Computed values

compound	case	theory	remark	result
beta-Si₃N₄ (0001) surface, 6.0 NH₂/nm² + 6.0 NH/nm²	reaction N-ZrCl3* + NH3 + NH3 → N-ZrCl2(NH2)* + NH3·HCl (co-reactant's ligand exchange; following N-H* + ZrCl4 → N-ZrCl3* + HCl; the grafted Zr is bonded to one N and three NH2 of the surface), 1.50 nm² cell	RPBE//r²SCAN+rVV10	not checked against measurements	co-adsorption energy of both molecules before reaction, negative if bound -0.39 eV; product-complex energy relative to the separated reactants (products adsorbed, not yet desorbed) 0.33 eV
α-cristobalite SiO₂(101) with 4.9 single Si-OH groups per nm²	etch step (*NH)3SiF + HF(g) + NH3(g) → (*NH)2SiF2 + *NH2 + NH3(g) (HF breaking the Si-N back bond, with NH3 as the proton's relay; NH in place of three of the site's O neighbours), 1.63 nm² cell	RPBE//r²SCAN+rVV10	not checked against measurements; a proton is already shared or passed in the adsorbed state	co-adsorption energy of both molecules before reaction (negative if bound) -0.91 eV